DFT results

At the r2SCAN level, MoNi5Cu2(1 1 2) (space group I4/mmm) (no spin) shows a work function Φ of 4.8 eV.
At the r2SCAN level, Sc5Al3(1 1 1) (space group C2/m) shows a work function Φ of 3.3 eV.